Compound; Space group; Case; Functional; Result
Al4PAs3; Amm2; -; r2SCAN; "speed of sound (longitudinal, polycrystalline) 6.463 km/s; shear sound speed (polycrystalline) 3.709 km/s; Debye temperature from elastic constants 435.9 K"
Ta₂Nb₃N₅; P-6m2; -2.25% biaxial strain in (0001), no Poisson relaxation; PBE; "average nearest-neighbor distance 2.204 Å; minimum first-shell distance around Nb 2.206 Å; maximum first-shell bond length around niobium 2.213 Å"